Calculated properties

* In(EtCp) adsorbed on bare Cu(111), undissociated, 1.14 molecules/nm²: vdW-DF2 shortest bond from adsorbate In to surface Cu 2.86 Å